First-principles data

formula, space group, case, functional, result
Pt5Pd2Zn, C2/m, -, r2SCAN, unit-cell edge length a 5.510 angstrom; b 5.510 angstrom; cell length c 8.327 angstrom
Sn6SiO8, "F-43m, no. 216", "Fe substitutional on Si (Fe_Si), sublattice concentration 1/4", r2SCAN, unit-cell edge length a 10.36 angstrom; average distance from the dopant site to its 4 nearest neighbors 1.886 angstrom; per-atom volume change ΔV/V_0 0.145 %
NbMo5PtAg, "Pmm2, no. 25", -, r2SCAN, unit-cell edge length a 5.021 angstrom; b 5.033 angstrom; cell length c 5.041 angstrom
Sc3Cu2Zn3, P-62m, "Hg substituting for Zn, 1 in 9", r2SCAN, unit-cell edge length a 6.738 angstrom; cell length c 3.525 angstrom; average distance from the dopant site to its 10 nearest neighbors 2.916 angstrom; per-atom volume change ΔV/V_0 1.272 %